First-principles data

The point defect Ti$_{\mathrm{Ga}}$ in Ga$_{2}$Te$_{3}$ (gallium sesquitelluride) in I4$_{1}$md, No. 109 (on 1 of 12 sublattice sites) was studied in r2SCAN+D3(BJ)-ATM, where its M$_{tot}$ per cell equals 1 μB and its maximum spin magnetic moment on a single atom equals 0.937 μB.

The point defect H$_{\mathrm{O}}$ (next to 1 Fe and 1 Hf) in PbFe$_{2}$HfO$_{6}$ in Amm2, No. 38 (16.7% H doping) was studied in DFT-PBEsol (remark: not the ground state), where its M$_{tot}$ per cell equals 9 μB and its maximum spin magnetic moment on a single atom equals 3.560 μB.

Pt$_{2}$PdTeSe$_{5}$ in Cm, No. 8 was studied in rVV10, where its ΔH$_{f}$ equals -0.32 eV per atom.

Nb$_{6}$Co$_{2}$BiSb in Pm, No. 6 was studied in DFT-HSE06, where its calculated E$_{g}$ equals 0.00 eV.

Within HSE12s, W2As3 in C2/m is found to have a DOS within ~0.4 eV of E$_{F}$ of 0.261 states/eV per atom.

A neutral Zn vacancy in LaCu2Zn2 in I4/mmm (25-atom cell, from the pure elements) was studied in DFT-PBEsol, where its E$_{form}$ equals 1.16 eV.

Within SevenNet-l3i5 (machine-learned potential), Ba$_{2}$Au$_{6}$Tl$_{3}$In$_{3}$ in Pm, No. 6 is found to have a bulk modulus B$_{0}$ of 38 GPa.

The point defect As$_{\mathrm{Te}}$ (site 2 of 3) in Mg$_{3}$Cd$_{2}$ZnTe$_{6}$ in P-4m2, No. 115 (on 1 of 24 sublattice sites) was studied in SevenNet-0 (machine-learned potential), where its substitution energy E$_{sub}$ equals 0.95 eV.